Computed values

Crystal & Symmetry & System & Method & Phonon frequency below which 50% of the heat is carried [cm⁻¹] & Phonon frequency below which 90% of the heat is carried [cm⁻¹] \\
\hline
CdK6O4 & P63mc & at 300 K & DFT (r2SCAN) & 36 & 95 \\
NiO10U3 & P-1 & at 600 K & r2SCAN+U & 53 & 329 \\